Calculated properties

H-covered Si(001)-2×1 with unrebonded SB steps, reaction SiH3(g) + H* → SiH4(g) (abstraction by a radical) at a surface Si atom at a step's edge, surface cell area 4.73 nm² / transition-state theory on HSE06-D3(BJ)//r2SCAN+rVV10 with a ωB97M-V cluster correction (remark: r2SCAN+rVV10 missed its lab check on barriers; a barrierless path may exist; the surface has already gained unpaired spins) / log10 of the rate coefficient in s⁻¹ for crossing the barrier out of the adsorbed state at 400 °C: 12.2
otherwise H-covered Si(110), reaction PH3(g) → PH2* + H* (dissociative adsorption) at two bonded surface atoms (bare Ge and bare Ge), 1.25 nm² cell / transition-state theory on HSE06-D3(BJ)//r2SCAN+rVV10 (remark: r2SCAN+rVV10 missed its lab check on barriers) / log10 of the rate coefficient in s⁻¹ for crossing the barrier out of the adsorbed state at 800 °C: 8.6 / log10 of the rate coefficient in s⁻¹ for crossing the barrier out of the adsorbed state at 1000 °C: 9.2
a-SiO2 surface at a coverage of 4.1 Si-CH3 nm⁻², etch step (*O)2Si(CH3)2 + HF(g) + NH3(g) → (*O)2SiF(CH3) + CH4(g) + NH3(g) (HF replacing CH3, with NH3 as the proton's relay), cleavage of the 1.84 Å bond of the Si initially coordinated by O at 1.64 and 1.65 Å and C at 1.84 and 1.85 Å, cell area 1.45 nm² / transition-state theory on RPBE//r2SCAN+rVV10 (remark: r2SCAN+rVV10 missed its lab check on barriers; a higher saddle may lie on the way; may include the release of crowding strain; one patch of a glass that a learned potential made; one site of one small amorphous model) / common logarithm of the rate coefficient in s⁻¹ for crossing the barrier from the adsorbed state at 25 °C: -17.0 / common logarithm of the rate coefficient in s⁻¹ for crossing the barrier from the adsorbed state at 250 °C: -5.0 / common logarithm of the rate coefficient in s⁻¹ for crossing the barrier from the adsorbed state at 600 °C: 1.3